gaseous Ta(NtBu)Cl3, name: (tert-butylimido)trichlorotantalum by ωB97M-V//ωB97X-D3(BJ) (remark: not checked against measurements) -> IP_vert 9.61 eV, adiabatic ionization energy 9.11 eV, vertical electron affinity 0.84 eV, EA (adiabatic) 1.26 eV, anion vertical detachment energy 1.85 eV
gaseous Si(SiH3)2, name: bis(silyl)silicon by PBE0-D3(BJ)//ωB97X-D3(BJ) -> IP_vert 8.48 eV, adiabatic ionization energy 7.73 eV
gaseous GeH3Ph, name: phenylgermane by PBE0-D3(BJ)//ωB97X-D3(BJ) (remark: not checked against measurements) -> IP_vert 9.06 eV, adiabatic ionization energy 8.85 eV
gaseous AsH2(tBu), name: (tert-butyl)arsine by PBE0-D3(BJ)//ωB97X-D3(BJ) -> IP_vert 8.96 eV, adiabatic ionization energy 8.40 eV
gaseous n-C3F7, name: heptafluoropropyl radical by B2GP-PLYP-D3(BJ)//ωB97X-D3(BJ) (remark: not checked against measurements) -> IP_vert 10.44 eV, vertical electron affinity 0.90 eV, anion vertical detachment energy 2.95 eV
gaseous SiCl3(NH2), name: aminotrichlorosilane by ωB97M-V//ωB97X-D3(BJ) (remark: not checked against measurements) -> IP_vert 10.72 eV, adiabatic ionization energy 10.03 eV, EA (adiabatic) 0.30 eV, anion vertical detachment energy 2.54 eV
gaseous NbI, name: niobium monoiodide by r2SCAN-D4//ωB97X-D3(BJ) (remark: not checked against measurements) -> IP_vert 7.11 eV, adiabatic ionization energy 7.10 eV
gaseous In(EtCp)Me, name: (ethylcyclopentadienyl)(methyl)indium by PBE0-D3(BJ)//ωB97X-D3(BJ) (remark: not checked against measurements) -> IP_vert 6.31 eV, adiabatic ionization energy 5.68 eV, vertical electron affinity 0.99 eV, adiabatic electron affinity EA_ad (anion undergoes rearrangement) 1.72 eV, vertical detachment energy (VDE) of the structurally rearranged anion 2.32 eV